Computed values

formula; symmetry; functional; enthalpy of formation [eV atom⁻¹]
tetragonal ordered Cd0.5Zn0.5S; #115; r²SCAN+rVV10; -0.86